Simulation summary

MgSiO3 perovskite was studied in TASK, where its computed offset of the lowest direct gap above the band gap from the TASK meta-GGA equals 0.09 eV.
Within TASK, Y2VO4(PO4) in I-4m2 is found to have a computed offset of the lowest direct gap above the band gap from the TASK meta-GGA of 0.00 eV.